La4Co2Zn3 [P2/m]; DFT-PBEsol; formation energy per atom -0.22 eV/atom
ordered Zr0.5Ti1.5NbSb [I4mm]; DFT-PBEsol; formation energy per atom -0.39 eV/atom
NdIrInAl3Ga [Fmmm]; SevenNet-l3i5 (machine-learned potential) (remark: not the ground state); formation energy per atom -0.57 eV/atom
SrRhAs [P213]; DFT-HSE06 (remark: doubtful: it includes the strain energy of another functional's geometry); formation energy per atom -1.04 eV/atom
ordered Ge0.75Si0.25 [P21/m]; DFT-r2SCAN; formation energy per atom 0.03 eV/atom
BaPdAg2In4 [R-3m]; DFT-HSE06 (remark: doubtful: it includes the strain energy of another functional's geometry); formation energy per atom -0.37 eV/atom
ordered Hf0.25Zr0.75PdCuIn [P-43m]; PET-MAD-S 1.6 (machine-learned potential); formation energy per atom -0.52 eV/atom
CaMgAu2 [P4/mmm]; r2SCAN+SOC (remark: doubtful: it includes the strain energy of another functional's geometry); formation energy per atom -0.71 eV/atom
Zr2Ru3PdSi3 [Amm2]; DFT-PBEsol; formation energy per atom -0.80 eV/atom
TaWSi4 [P4/mmm]; DFT-HSE06 (remark: doubtful: it includes the strain energy of another functional's geometry); formation energy per atom -0.41 eV/atom
Li4Sn2S5O [Cm]; MACE-MPA-0+D3(BJ) (machine-learned potential); formation energy per atom -1.13 eV/atom
ordered Cd0.4Hg0.4Zn0.2Te [I-4m2]; BEEF-vdW (remark: doubtful: it includes the strain energy of another functional's geometry); formation energy per atom -0.27 eV/atom